Calculated properties

Q: What does PBE give for 6H-carborundum (initially P63mc)?
A: The relative energy E_rel (reference: P3m1 structure) is -0.41 meV/atom.